When a F substitutional on O (F(O)) in theta-Al2O3 (charge 0, spin 1/2, on the O site with 3 Al at a mean 1.79 Å, about Cs symmetry, nucleus: Al with 6 O at 1.87 to 2.00 Å, 3.35 Å from the atom with the most spin, mean of 2 alike) is calculated with PBEsol on HSE06 geometries (remark: this charge is never the stable one; the isotropic part lacks core polarization), the isotropic ²⁷Al hyperfine coupling a is 25.8 MHz and the axial ²⁷Al hyperfine coupling b (A∥ = a + 2b) is 1.02 MHz.